Simulation summary

When SrSbAsO6 (space group P-31m) is calculated with OFR2, the volume is 13.6 Å^3/atom. When Rb3K2LiAs2 (space group R-3m) is calculated with PET-OMat-S+D3(BJ) (machine-learned potential), the bulk elastic modulus is 16 GPa.